At the G0W0@ωB97X-D3(BJ)//ωB97X-D3(BJ) level, gaseous Ni(OMe) (name: methoxonickel) (remark: not checked against measurements) shows a binding energy of occupied level 19 (counted from the highest, with levels of like energy grouped) of 29.1 eV.
At the DFT-r2SCAN level, the B_Si-Ga_Si associate in 4H-SiC (P6₃mc) (4H polytype, charge -1, C1 symmetry, local vibrational mode: the highest of 3, in a phonon gap) shows a share of the mode's kinetic energy (on a C 1.76 Å from the defect's B) of 0.31, a share of the mode's kinetic energy (on a C 1.75 Å from the defect's B) of 0.14, a share of the mode's kinetic energy (on the defect's B) of 0.12, a share of the mode's kinetic energy (on a nearby C) of 0.06 and a share of the mode's kinetic energy (on a C 1.68 Å from the defect's B) of 0.03.
At the r2SCAN+rVV10 level, the reaction O-H* + Zr(OMe)4 → O-Zr(OMe)3* + MeOH (first ligand exchange) on hydroxylated α-Al2O3(0001), with 15.3 bridging OH per nm² (1.37 nm² cell) (remark: charges from the smooth valence density) shows a Bader charge of the reacting H atom at the transition state of 0.66 e and a Bader charge of the reacting Zr atom at the transition state of 2.66 e.
According to DFT-r2SCAN, interstitial F in NbN (P-6m2) (most stable site, F next to 3 Nb and 6 N) has a Bader charge of F of -0.72 e and a Bader volume of F of 6.6 Å³.
According to RPBE//r2SCAN+rVV10, the reaction O-Si(SiCl3)Cl(OH)* + H2O → O-Si(SiCl3)(OH)2* + HCl (co-reactant's ligand exchange; following O-H* + Si2Cl6 → O-Si(SiCl3)Cl2* + HCl and then O-Si(SiCl3)Cl2* + H2O → O-Si(SiCl3)Cl(OH)* + HCl; the grafted Si is bonded to one O of the surface; SiCl3 = trichlorosilyl) on α-cristobalite SiO₂(101) with a single-silanol density of 4.9 nm⁻² (1.63 nm² cell) (remark: not checked against measurements) has an adsorption energy before reaction (negative if bound) of -0.43 eV, a reaction energy (from the separated reactants to the separated products) of -0.27 eV, a reaction energy (from the separated reactants to the separated products, at the best site found) of -0.30 eV, a reaction energy (from the separated reactants to the adsorbed products, before desorption) of -0.30 eV and a desorption energy of the gaseous product of 0.03 eV.
At the PBEsol + transition-state theory with r2SCAN vibrations level, atomic Si adsorbed on the Si/W-terminated surface of (103)-oriented C11b WSi₂ (ideal cut) (remark: the same calculation in r2SCAN missed its lab check on pure metals' adatoms; this ideal face wouldn't be stable in equilibrium) shows a log10 of the defect's own diffusion coefficient in cm²/s at 300 °C (along [010]) of -7.2.
At the r2SCAN+rVV10//rev-vdW-DF2 level, the reaction Rh(acac)(cod)* → Rh(CH3C(O)CHC(CH2)O)(cod)* + H* on Rh(211) (acac: acetylacetonate, cod: 1,5-cyclooctadiene) (remark: this method puts whole depositions too far uphill; the slab's lower magnetic state isn't used) shows a reaction energy (each species adsorbed separately) of -0.61 eV.
At the DFT-r2SCAN level, O vacancy with added S near the amorphous HfO₂/amorphous InGaZnO₄ interface (0.0 Å into the amorphous HfO2 from interface 1) (remark: one site in one model; includes a wider rearrangement of the stack; not checked against measurements) shows a binding energy (positive if bound) relative to a free S atom (charge +1 before and after) of 4.49 eV and a binding energy (positive if bound) relative to a free S atom (charge 0 before and after) of 4.49 eV.
At the G0W0@ωB97X-D3(BJ)//ωB97X-D3(BJ) level, gaseous MnO2F (name: fluorodioxomanganese) (remark: not checked against measurements; a ground state's spin is unsure) shows a binding energy of occupied level 13 (counted from the highest, with levels of like energy grouped) of 16.3 eV, a binding energy of occupied level 14 (counted from the highest, with levels of like energy grouped) of 16.5 eV, a binding energy of occupied level 15 (counted from the highest, with levels of like energy grouped) of 16.9 eV, a binding energy of occupied level 16 (counted from the highest, with levels of like energy grouped) of 29.7 eV, a binding energy of occupied level 17 (counted from the highest, with levels of like energy grouped) of 30.4 eV and a binding energy of occupied level 18 (counted from the highest, with levels of like energy grouped) of 36.2 eV.
At the RPBE + harmonic transition-state theory on rescaled r2SCAN geometries and vibrations level, Oᵢ migration in zirconium nitride ZrN (Fm-3m) (remark: not checked against measurements; most of the impurity would be trapped at vacancies, so a measured diffusivity would be lower) shows a log10 of the diffusivity in m²/s (100 °C) of -34.6, a log10 of the diffusivity in m²/s (400 °C) of -21.7, a log10 of the diffusivity in m²/s (800 °C) of -15.8, an activation energy of diffusion (Arrhenius slope at 400 °C) of 2.14 eV and a log10 of the diffusion prefactor D0 in m²/s (400 °C) of -5.7.
At the r2SCAN+rVV10 level, the reaction C2H5* → H* + C2H4(g) (β-hydride elimination; the group's β H atom goes to a surface N atom that is three or more bonds from its site) at two bonded surface atoms (In-C2H5 and N-H) on otherwise clean InN(10-10) surface (1.61 nm² cell) shows a Bader charge of the reacting In atom at the transition state of 1.46 e, a Bader charge of the reacting N atom at the transition state of -1.36 e and a Bader charge of the reacting H atom at the transition state of 0.29 e.
At the RPBE//rev-vdW-DF2 level, the reaction Si2H6* → 2 SiH3* on Ni/Si-terminated NiSi(111) precovered with 1.9 Me-amd per nm² (1.54 nm² cell, Me-amd: N,N'-dimethylacetamidinate) (remark: the layer rearranges into a higher form than its reference, and a lower one may exist; the search may have missed a lower arrangement of the layer; the barrier may be far too high, as the top wasn't joined to the reactant; getting through the layer probably has a higher barrier; no saddle, as the path falls straight to the products) shows an energy of the proposed path's top above the separately adsorbed products of 2.85 eV.
At the DFT-r2SCAN level, the point defect Ga_Si in zirconium silicide ZrSi₂ (Cmcm) (the lowest of the inequivalent sites, rich limits set by the pure elements or spontaneous vacancies, ignoring other compounds) (remark: not checked against measurements) shows a solution energy (Zr-rich, Ga from bulk Ga) of -0.96 eV and a solution energy (Si-rich, Ga from bulk Ga) of -0.17 eV.
At the RPBE + harmonic transition-state theory on rescaled r2SCAN geometries and vibrations level, I migration by the interstitial mechanism in TiAlN2 (I41/amd) (at rest I takes a site of N and pushes that atom out, in the fastest direction, within the (001) plane, under 1 bar of I2, as if the solution stayed dilute and no compound formed) (remark: not checked against measurements; the small cell strains the interstitial, raising its energy; the small cell strains the saddle, raising its energy; one saddle of the network is mostly a move of host atoms, with an assumed prefactor; a lower path may have been missed; reaching this path from the most stable site may cost more) shows a log10 of the permeability in atoms/(m s) (100 °C) of -215.1, a log10 of the permeability in atoms/(m s) (400 °C) of -111.9 and a log10 of the permeability in atoms/(m s) (800 °C) of -64.0.
According to HSE06 on r2SCAN geometries, R3m InGaZnO₄ with 11.1% of the Ga atoms replaced by Sb (1.4×10²¹ cm⁻³) (crystal with Ga and Zn in separate layers, periodic array of neutral dopants, at the undoped r2SCAN lattice, site symmetry m, no spin-orbit coupling) (remark: not checked against measurements) has a calculated band gap of the undoped host of 2.995 eV.
According to DFT-HSE06, interstitial Ni in GaAlSb2 (P-4m2) (an ordered alloy) (remark: a lower state may be missing; this method missed its lab check on levels) has a zero phonon line (electron capture at charge +1) of 0.80 eV, a relaxation energy (electron capture at charge +1) of 0.16 eV, a mean phonon energy (electron capture at charge +1) of 29 meV, a lower bound on the Huang Rhys factor (electron capture at charge +1) of 5.7, a classical barrier to nonradiative capture (electron capture at charge +1) of 0.62 eV and an emission peak if radiative (electron capture at charge +1) of 0.64 eV.
At the DFT-HSE06 level, the O_As-Sn_Ga associate in zinc-blende GaAs (F-43m) (charge +1, spin 1/2, about C3v symmetry, nucleus: Ga with 1 O at 2.03 Å and 3 As at 2.44 to 2.51 Å, 3.82 Å from the atom with the most spin, mean of 3 alike) (remark: this charge is never the stable one; the isotropic part lacks core polarization) shows an isotropic ⁶⁹Ga hyperfine coupling a of -10.2 MHz and an axial ⁶⁹Ga hyperfine coupling b (A∥ = a + 2b) of 1.86 MHz.
At the r2SCAN+rVV10//rev-vdW-DF2 level, Al(acac)I2 adsorbed on the Al termination of NiAl(100) (acac: acetylacetonate) (remark: the same calculation in rev-vdW-DF2 missed its lab check) shows an adsorption energy (negative if bound) of -4.04 eV and a formation energy (against Al(s), CH4(g), H2O(g), HI(g) and H2(g)) of -2.17 eV.
According to B2GP-PLYP-D3(BJ)//ωB97X-D3(BJ), the gas-phase dissociative electron attachment e⁻ + Mn(CF3)(CO)5 → Mn(CO)5 + CF3⁻ (remark: not checked against measurements) has a thermochemical threshold energy at 0 K of 0.28 eV.
At the ωB97X-D3(BJ) level, gaseous YPhCl2⁻ (doublet, rearranged, anion of: dichloro(phenyl)yttrium) shows a zero-point energy of 2.486 eV.
According to DFT-r2SCAN, a Ga atom (bonded to 4 O; 3.79 Å from the defect) at interstitial H (charge -1; as a hydroxyl; nearest metals Ga at 2.3 Å, Ga at 2.6 Å, In at 2.7 Å, Ga at 2.8 Å and Ga at 3.1 Å) in a-In-Ga-O (cation ratio In:Ga = 1:5) (remark: such values missed their lab check; a learned potential made the glass; metals trap two of the electrons, and in HSE06 such forms are almost never as stable as charge +1) has a quadrupole coupling C_Q of ⁷¹Ga of 15.2 MHz and a field-gradient asymmetry η of 0.84.
At the DFT-r2SCAN level, interstitial H in amorphous In-Ge oxide (In:Ge = 5:1) (charge -1, with H bonded to In at 1.71 Å, and 2.30 Å from the nearest O) (remark: a learned potential made the glass; this method's wavenumbers just missed their lab check) shows a highest harmonic wavenumber of H of 1833 cm-1 and a Bader charge of H of -0.32 e.
According to DFT-PBEsol, H at the Σ9 (114)[1-10] symmetric tilt grain boundary in fcc Cu (one solute atom per 1.08 nm²) (remark: only its sign in r2SCAN was checked against measurements) has a Rice-Wang change in the work of separation per solute atom (negative if embrittling) (solute at its most stable site on either fracture surface) of -0.56 eV.
At the HSE06 on r2SCAN geometries level, a Zn atom (bonded to 3 O; to 5 O without the defect; 2.56 Å from the defect) at an O vacancy (charge +2; the missing O was bonded to 1 Ga and 3 Zn; nearest metals Zn at 2.2 Å, Ga at 2.3 Å, Zn at 2.5 Å, Zn at 2.6 Å and Ga at 3.1 Å) in a-InGaZnO (In:Ga:Zn = 1:3:6) (remark: such values missed their lab check; a learned potential made the glass; includes a lasting rearrangement of the glass) shows a quadrupole coupling C_Q of ⁶⁷Zn of 40.2 MHz.
According to ωB97M-V/C-PCM//B3LYP-D4, Sn–O bond cleavage in Sn(OH)F₂-OSn(OH)₃ (a cluster model of SnO₂) by F⁻ in aqueous solution (3 further explicit waters, etchant at 1 mol/L, a path on which the metal first binds the new group) (remark: this method missed its lab check; the change with temperature is unreliable; the metal has fewer neighbors than in many solids, so may react far more easily than its film; the metal may hold too few waters; ωB97M-V's barriers on metals are below measured ones; forms with a further bridge, which can be much lower, were left out) has a log10 of the Eyring rate per bond in s⁻¹ (80 °C, 1 mol/L of etchant) of 2.2.
At the rev-vdW-DF2 level, the transition state for diffusion of S into the Si-terminated NiSi2(111) surface (2.0 S atoms/nm², between its most stable site on the surface and that up to 2.58 Å deep) (remark: the saddle leads to a state with a displaced host atom) shows a height of S above the clean surface's top atoms of -1.97 Å, a distance from S to the nearest Si of 2.20 Å, a distance from S to the nearest Ni of 2.24 Å and a Bader charge of S of -1.10 e.
According to DFT-HSE06, the point defect Ag_Al in wurtzite AlN (charge 0, spin 1, about C1 symmetry, nucleus: Al with 4 N at 1.88 to 1.90 Å, 4.6 Å from the atom with the most spin) (remark: the isotropic part lacks core polarization) has an isotropic ²⁷Al hyperfine coupling a of -8.28 MHz and an axial ²⁷Al hyperfine coupling b (A∥ = a + 2b) of 0.35 MHz.
According to r2SCAN+rVV10//rev-vdW-DF2, the reaction Al(N(CH3)2)2(iPr-amd)* → Al(N(CH3)2)2* + iPr-amd* on Al/Cu-terminated θ-CuAl2(101) (iPr-amd: N,N'-diisopropylacetamidinate) (remark: this method puts whole depositions too far uphill) has a reaction energy (each species adsorbed separately) of 0.01 eV.
At the r2SCAN+rVV10 level, dicobalt hexacarbonyl tert-butylacetylene adsorbed on bare rutile SnO2(110) (coverage 0.78 per nm², intact) (remark: not checked against measurements; depends on the slab's thickness) shows an adsorption energy (negative if bound) of -1.57 eV.
At the ωB97M-V//ωB97X-D3(BJ) level, the vapor-phase ligand metathesis of WOCl₄ with GeH₄ giving WH(O)Cl₃ and GeH₃Cl (remark: not checked against measurements) shows a reaction enthalpy at 298 K of 4.9 kJ/mol, a Gibbs energy of reaction at 100 °C and 1 bar of -7.5 kJ/mol, a Gibbs energy of reaction at 200 °C and 1 bar of -10.9 kJ/mol, a Gibbs energy of reaction at 300 °C and 1 bar of -14.3 kJ/mol and a Gibbs energy of reaction at 400 °C and 1 bar of -17.8 kJ/mol.
At the r2SCAN+rVV10 level, GeCl4 adsorbed on bare monoclinic HfO2(-111) (coverage 0.76 per nm², intact) (remark: at best metastable, as a reacted form is lower in r2SCAN+rVV10) shows a deformation energy of the surface of 1.91 eV, a deformation energy of the adsorbate of 3.00 eV, an interaction energy of the deformed adsorbate and surface of -6.74 eV, a nonlocal dispersion term of the adsorption energy of -0.57 eV, a zero-point energy change on adsorption of 0.03 eV and a highest harmonic wavenumber of the adsorbate of 441 cm-1.
At the HSE06-D3(BJ) on r2SCAN+rVV10 geometries level, a bilayer of GaSe-type In2SSe (S-In-In-Se from the bottom) midway between AbbA BaaB and AbbA CbbC stacking (sites lettered from the bottom, anions in capitals) (remark: not checked against measurements) shows an electrostatic potential step (vacuum above minus below) of 355.3 mV.